Within r²SCAN, K3Ca3IO8 in R-3m is found to have a volume of 16.8 Å³/atom.
LaRh2GaSi in P4/nmm was studied in r²SCAN, where its plasma frequency equals 4.05 eV, its rms Fermi velocity equals 4.03 ×10⁵ m/s, its resistivity times mean free path equals 13.0 ×10⁻¹⁶ Ω m², its lowest plasma frequency equals 2.88 eV, its highest plasma frequency equals 4.52 eV and its resistivity times mean free path along best axis equals 10.4 ×10⁻¹⁶ Ω m².
LiPbRu2O8 in C2/m was studied in r²SCAN, where its net magnetic moment equals 0.25 μB/atom.
Pd6Cu5Ga in Cmmm was studied in r²SCAN, where its mean Bader charge (Pd) equals -0.31 e, its mean Bader charge (Cu) equals 0.24 e and its mean Bader charge (Ga) equals 0.70 e.
Sr2ScSbO6 in P21/c was studied in r²SCAN, where its elastic constant (C44) equals 93.3 GPa, its elastic constant (C55) equals 93.1 GPa, its elastic constant (C66) equals 78.5 GPa, its elastic constant (C15) equals -2.5 GPa, its elastic constant (C25) equals 0.7 GPa and its elastic constant (C35) equals 0.9 GPa.
Within r²SCAN, Ba3SrPt8 in R3m is found to have a states at the Fermi level per eV per atom of its element (Ba 5d) of 0.30, a states at the Fermi level per eV per atom of its element (Sr 4d) of 0.19 and a states at the Fermi level per eV per atom of its element (Pt 5d) of 0.46.
C15H16INO3 in P21 was studied in r²SCAN+rVV10, where its hole mass (along b) equals 7.2 m_e, its hole mass (at 18° from [101]) equals 17 m_e and its hole mass (at 7° from [10−1]) equals 49 m_e.
Within r²SCAN+U, Cs2NpO2Br4 in C2/m is found to have a volume of 33.6 Å³/atom.
Within r²SCAN+rVV10, KPSe2S in Immm is found to have a field gradient Vzz (K) of 0.71 ×10²¹ V/m², a field gradient's asymmetry (K) of 0.04, a quadrupole coupling size (K) of 1.04 MHz, a highest NQR line (K) of 0.520 MHz, a field gradient Vzz (P) of -4.34 ×10²¹ V/m² and a field gradient's asymmetry (P) of 0.52.
Within r²SCAN+rVV10, KLi2(OH)3 in P21/m is found to have an electron density of states mass of 0.54 m_e, an effective density of conduction states at 300 K of 1e+19 per cm³, a distance to the next conduction band of 1.86 eV, a hole mass of 5.9 m_e, a hole density of states mass of 10 m_e and an effective density of valence states at 300 K of 8.2e+20 per cm³.
Within r²SCAN, La2Ru2In in Immm is found to have a resistivity times mean free path along worst axis of 18.9 ×10⁻¹⁶ Ω m².
Within r²SCAN+rVV10, Bi2CuScSe5 in Cmc21 is found to have a mean electron effective mass of 0.27 m_e.
Within r²SCAN+U+rVV10, K2MnBr4Cl2 in C2/m is found to have a mean Bader basin volume (K) of 21.3 Å³, a mean Bader basin volume (Mn) of 9.2 Å³, a mean Bader basin volume (Br) of 34.5 Å³ and a mean Bader basin volume (Cl) of 29.3 Å³.
Cs3Dy3HfS8 in R-3m was studied in r²SCAN+rVV10, where its distance to the next valence band equals 0.00 eV.
Within r²SCAN, Pd2Pt3 in I4/mmm is found to have an absorption of a small sphere in water (400 to 700 nm) of 12 μm²/μm³ and an absorption of a small sphere in water (700 to 1350 nm) of 2.1 μm²/μm³.
La2AgZn in Pmm2 was studied in r²SCAN, where its volume equals 26.4 Å³/atom.